DFT results

Within r²SCAN+SOC + Boltzmann transport with a constant mean free path, orthorhombic zirconium nickel silicide Zr₂Ni₃Si₄ [Cmce, #64] (relaxed using the r2SCAN functional, a the shortest axis and b the longest) (remark: the same calculation in r2SCAN missed its lab check; so anisotropic that a polycrystal's value can lie far from the mean) is found to have an apparent carrier density from the size of the mean Hall coefficient at 295 K of 1.96 ×10²² cm⁻³ and a Hall mobility at 295 K per nm of mean free path of 1.53 cm²/(V s).